Computed values

Formula; Space group; Theory; Remark; net spin moment [μB per atom]
W5V3; P4/mmm, tetragonal; r2SCAN meta-GGA; -; 0.00
CoY4Ge8; Pmm2, orthorhombic; r2SCAN meta-GGA; the magnetic order is undecided; 0.00
TiLiO2; I41/amd, tetragonal; r²SCAN+rVV10; the magnetic order is undecided; 0.00
SnAsN3; P21, monoclinic; HSE06 hybrid DFT; -; 0.00
ThSbTe; P4/nmm, tetragonal; r2SCAN meta-GGA; -; 0.00
GeS2; Pa-3; r²SCAN+rVV10; -; 0.00
SnCaO3; R-3, rhombohedral; rev-vdW-DF2; -; 0.00
Y3Co2B2N3; I4/mmm; r2SCAN meta-GGA; -; 0.00